DFT results

At the DFT-HSE06 level, HfHSBr (R3m) shows a theoretical band gap of 3.08 eV.

According to DFT-HSE06, gibbsite (alumina trihydrate) has a theoretical band gap of 7.32 eV.

According to DFT-HSE06, RhLiCs₂Cl₆ (P3̄m1) has a theoretical band gap of 3.43 eV.

At the DFT-HSE06 level, PdC4N2H6Br2 (P21/c) shows a theoretical band gap of 3.62 eV.

According to DFT-HSE06, RhEuSr₂O₆ (P2₁/c) has a theoretical band gap of 0.75 eV.

According to DFT-r2SCAN, Ni₃Co₂Fe (P2₁/m) has a theoretical band gap of 0.00 eV.

At the DFT-HSE06 level, BaZr₄As₆O₂₄ (R3̄) shows a theoretical band gap of 6.47 eV.

At the DFT-r2SCAN level, Cu₁₂Pd₃Rh (P4/mmm) shows a theoretical band gap of 0.00 eV.

According to DFT-r2SCAN, SnRh₂Y₂ (Immm) has a theoretical band gap of 0.00 eV.

At the r2SCAN+rVV10 level, In₆CdCl₈ (R3̄) shows a theoretical band gap of 2.77 eV.

According to DFT-r2SCAN, GaVTa (Imma) has a theoretical band gap of 0.00 eV.

According to DFT-r2SCAN, MoZrHf (I4mm) has a theoretical band gap of 0.00 eV.